Formula; Space group; Case; Theory; Remark; Computed VBM–CBM gap [eV]
ZnSiN2; R3m, rhombohedral; ε_[11-20] = -0.75%, uniaxial; GLLB-SC; -; 1.85
ordered Ta0.5Nb0.5P; Imm2, orthorhombic; +1.6% (001) biaxial strain, out-of-plane dimension fixed; DFT (r2SCAN); -; 0.00
ordered Nb0.5Ta0.5; R-3m, rhombohedral; lattice fixed to that of NbMo; DFT-PBEsol; -; 0.00
ordered Sn0.25Ge0.75Te; C2/m, monoclinic; ε_[100] = -2.4%, uniaxial; PBE0; doubtful: the k-points may have missed a band edge, or a crossing of bands; 0.50
GaB3N3As; Cm, monoclinic; at p = 4 GPa; rev-vdW-DF2; -; 0.26
Mo2O3S3; Cmm2, orthorhombic; -; hybrid DFT (HSE06); -; 0.00
CdAs2O6; P-31m; -0.75% biaxial strain in the (0001) plane; DFT-PBEsol; -; 2.24
InAlPAs; R3m, rhombohedral; -; HSE06@PBE; -; 1.96
LuVIn; Fmm2, orthorhombic; +1.5% (010) biaxial strain; DFT-PBEsol; -; 0.00
Gd3CeO4; Amm2, orthorhombic; at p = 15 GPa; hybrid DFT (HSE06); -; 0.00
BiTaN2Cl2; Cmmm; -; DFT-PBE; -; 0.00
As4S4TeSe; Imm2, orthorhombic; +3% strain along the [100] axis, no transverse cell relaxation; HSE06@PBE; -; 2.08